First-principles data

According to DFT (PBE), As4CoCr2Ni (Pmna, orthorhombic) has a formation energy of -0.18 eV/atom. Experimentally, RbFeCl3 (P63/mmc) has a Curie-Weiss temperature of 8 K (fit above 80 K). According to r²SCAN+U+rVV10 fit to orders, RbFeCl3 (Cmmm) has a magnon bandwidth by the fit to orders of 30 meV, a Curie-Weiss temperature by the fit to orders of -284 K and a magnon speed by the fit to orders of 13.5 km/s. According to DFT (r2SCAN), Al4Fe4NiW (Pmmn, orthorhombic) has a largest atomic moment of 1.13 μB, a magnetisation of 0.00 T and a size of the spin polarisation at Fermi level of 0.0 %. At the DFT (r2SCAN) level, Cu2Ga9La3Ru4 (Cmmm, orthorhombic) shows a volume of 17.7 Å³/atom.